First-principles data

- amorphous InGaZnO4 with 6.9 OH per nm², bis(ethylcyclopentadienyl)ruthenium adsorbed on a full inhibitor layer of butanethiol (bound by BuSH + OH* → C4H9S* + H2O; 5.2 per nm²), less one molecule per cell,, 1.16 nm² cell: r2SCAN+rVV10 (remark: one patch of a glass that a learned potential made; the slab has a lower form) smallest separation between an Ru atom of the molecule and an H atom of an inhibitor 3.00 Å, elevation of the precursor's Ru above the highest non-hydrogen atom of the undisturbed layer 1.7 Å, Q_Bader(adsorbate) 0.02 e
- hydroxylated monoclinic ZrO2(-111), with 4.5 bridging OH per nm², bis(ethylcyclopentadienyl)ruthenium adsorbed on a full inhibitor layer of acetylacetone (enol) (bound by Hacac + OH* → C5H7O2* + H2O; 3.0 per nm²), less one molecule per cell,, 1.33 nm² cell: r2SCAN+rVV10 (remark: the reference layer relaxed to a lower form) smallest separation between an Ru atom of the molecule and an H atom of an inhibitor 2.92 Å, elevation of the precursor's Ru above the highest non-hydrogen atom of the undisturbed layer 0.3 Å, Q_Bader(adsorbate) 0.02 e